DFT results

[r2SCAN meta-GGA] amorphous oxide with a metal composition of In:Ga:Zn = 1:3:2, In atom (with a share of the trapped electrons; neighbours O at 2.15, 2.20, 2.31 and 2.61 Å; nearest metal In at 2.87 Å; 5.34 Å from the defect) at interstitial H (charge -1; as a hydroxyl; nearest metals Ga at 2.4 Å, Zn at 2.5 Å, In at 2.6 Å, Zn at 2.8 Å and Zn at 2.8 Å) (remark: a learned potential made the glass; metals trap two of the electrons, and in HSE06 such forms are almost never as stable as charge +1): gain of s electrons in the atom's sphere (relative to the same atom without the defect) = 0.21